[HSE06@PBE] ordered Sn0.25Si0.75C (P3m1): calculated band gap = 2.0 eV